Simulation summary

When P substituting for O (site 3 of 6) in Bi2S3O12 (space group C2/c) (1 in 24) is calculated with optB86b-vdW, the net spin magnetic moment per cell is 1.001 μB and the highest spin moment of any atom is 0.383 μB. When Ru2Pd2SbAs (space group P-4m2) is calculated with optB86b-vdW, the density of states within about 0.4 eV of the Fermi energy is 0.584 states/eV per atom and the enthalpy of mixing ΔH_mix from the F-43m end members RuPdSb and RuPdAs is 8.041 meV atom⁻¹. We ran HISS on Bi on the Nb site (Bi_{Nb}) in NbSe4 (space group C2/c) (1/6 substitution) and found that its density of states within about 0.4 eV of the Fermi energy is 0.178 states/eV per atom. We ran SevenNet-0 (machine-learned potential) on the (101) surface of Ta4FeRh (space group P4/mcc) (3.9 Å film) and found that its specific surface energy is 2.47 J m-2. When a neutral B interstitial in Sr3Au9Ag2 (space group C2/m) (28-atom cell) is calculated with HSE, the density of states within about 0.4 eV of the Fermi energy is 0.271 states/eV per atom. When VSi2O6 (001) (space group C2/c) (film 10.0 angstroms in thickness) is calculated with r²SCAN, the density of states within about 0.2 eV of the Fermi energy is 0.200 states/eV per atom, the spin polarisation near the Fermi level is 100 % and the highest spin moment of any atom is 1.312 μB. When a neutral Ta monovacancy (V_{Ta}) in TaRu2Rh (space group P4/mmm) (supercell size: 32 atoms, reference: pure elements) is calculated with HSE (remark: doubtful: it includes the strain energy of another functional's geometry), the formation energy E_f is 5.86 eV. We ran HISS on a neutral Zn monovacancy (V_{Zn}) in NiAu2Zn (space group P4/mmm) (cell size N_atoms = 32) (remark: doubtful) and found that its density of states within about 0.4 eV of the Fermi energy is 0.226 states/eV per atom. We ran HSE on PdAgF4 (001) (space group P2_1/c) (film 11.2 angstroms in thickness) (remark: doubtful: it includes the strain energy of another functional's geometry) and found that its specific surface energy is 0.18 J m-2. We ran SCAN+rVV10 on Cd5SSe4 (100) (space group I-4m2) (film 8.5 angstroms in thickness) and found that its ionization potential is 5.99 eV. When SrInP (100) (space group P4/nmm) (film 10.7 angstroms in thickness) is calculated with HSE (remark: doubtful: it includes the strain energy of another functional's geometry), the specific surface energy is 0.75 J m-2. When CsRbO (11-20) (space group R3m) (film 10.3 angstroms in thickness) is calculated with LDA (remark: doubtful: it includes the strain energy of another functional's geometry), the specific surface energy is 0.32 J m-2.